{"compound": "La4ON2", "space_group": "R-3m", "method": "DFT (PBEsol)", "bulk modulus [GPa]": 67}
{"compound": "CsCl-type DyZn", "method": "r2SCAN meta-GGA", "bulk modulus [GPa]": 65}
{"compound": "Y6Al2N", "space_group": "Fm-3m", "method": "r2SCAN meta-GGA", "bulk modulus [GPa]": 64}
{"compound": "La2O2(O2)", "space_group": "C2/m", "method": "r2SCAN meta-GGA", "bulk modulus [GPa]": 128}
{"compound": "AgAlSiTe4", "space_group": "I-4", "method": "r2SCAN+rVV10", "bulk modulus [GPa]": 35}
{"compound": "monoclinic lutetium nickelate", "method": "r2SCAN+U", "bulk modulus [GPa]": 201}
{"compound": "HfTa3C4", "space_group": "Cmmm", "method": "r2SCAN meta-GGA", "bulk modulus [GPa]": 317}
{"compound": "ordered ZnSe0.75S0.25", "space_group": "P-43m", "method": "r2SCAN+rVV10", "bulk modulus [GPa]": 71}
{"compound": "strontium squarate", "space_group": "I4/mcm", "method": "r2SCAN+rVV10", "bulk modulus [GPa]": 68}
{"compound": "Tb2AlGe3", "space_group": "Pnma", "method": "r2SCAN meta-GGA", "bulk modulus [GPa]": 79}
{"compound": "BaPtAs", "space_group": "P213", "method": "r2SCAN+rVV10", "bulk modulus [GPa]": 81}
{"compound": "CaFeO2", "space_group": "P-421m", "method": "r2SCAN+U", "bulk modulus [GPa]": 113}
{"compound": "CaY4Hg2Te2", "space_group": "Cmce", "method": "r2SCAN+rVV10", "bulk modulus [GPa]": 60}
{"compound": "Na4As3", "space_group": "Cmcm", "method": "r2SCAN+rVV10", "bulk modulus [GPa]": 29}
{"compound": "W3P", "space_group": "I-42m", "method": "r2SCAN meta-GGA", "bulk modulus [GPa]": 309}
{"compound": "Ho4C2As", "space_group": "Cmcm", "method": "r2SCAN meta-GGA", "bulk modulus [GPa]": 102}